Simulation summary

Calculations on a neutral Nb-on-Au antisite defect (NbAu) in cubic AuCo$_{4}$Nb in F-43m (cell size N$_{atoms}$ = 24) with DFT-HSE06 (remark: doubtful: the run may have ended in a false, metastable or unconverged electronic or spin state) yield a density of states within about 0.4 eV of the Fermi level of 0.360 states/eV per atom, a spin polarisation near the Fermi level of -21.33 %, a net spin moment of the cell of 30.14 μB and a largest spin moment on one atom of 2.128 μB.
Calculations on Pt substituting for Pd (site 3 of 3) in Pd5Zn6 in C2/m (1 in 15) with DFT-HSE06 yield a density of states within about 0.4 eV of the Fermi level of 0.238 states/eV per atom.
Calculations on a Na-for-Mn substitution (NaMn) in D019 GeMn$_{3}$ (1 of 18 replaced) with DFT-r2SCAN yield a density of states within about 0.4 eV of the Fermi level of 0.700 states/eV per atom, a spin polarisation near the Fermi level of -39.69 %, a net spin moment of the cell of 62.43 μB and a largest spin moment on one atom of 3.870 μB.
Calculations on a neutral Cr-on-Ta antisite defect (CrTa) (site 1 of 3) in trigonal C$_{3}$CrTa$_{2}$ in P-3m1 (cell size N$_{atoms}$ = 48) with DFT-HSE06 yield a density of states within about 0.4 eV of the Fermi level of 0.185 states/eV per atom, a spin polarisation near the Fermi level of 4.65 %, a net spin moment of the cell of 23.11 μB and a largest spin moment on one atom of 2.592 μB.
With DFT-PBEsol, we obtain for Ag substituting for Ni in L10 NiPt in P4/mmm (25% Ag) a density of states within about 0.4 eV of the Fermi level of 1.366 states/eV per atom, a spin polarisation near the Fermi level of -33.02 %, a net spin moment of the cell of 3.219 μB and a largest spin moment on one atom of 0.770 μB.
Calculations on N substituting for O in Zr3NbO in R-3m (1 in 7) with GAM yield a density of states within about 0.4 eV of the Fermi level of 0.752 states/eV per atom.
Calculations on N substituting for S (site 5 of 8) in MoV3S8 in P1 (1 in 16) with r2SCAN+D3(BJ) yield a density of states within about 0.4 eV of the Fermi level of 0.304 states/eV per atom, a spin polarisation near the Fermi level of -2.35 %, a net spin moment of the cell of 4.377 μB and a largest spin moment on one atom of 0.970 μB.
With vdW-DF3-opt2, we obtain for the neutral La self-interstitial ($\mathrm{La_{i}}$) in tetragonal CaLa$_{2}$Zn in P4/mmm (cell size N$_{atoms}$ = 32) a density of states within about 0.4 eV of the Fermi level of 1.238 states/eV per atom.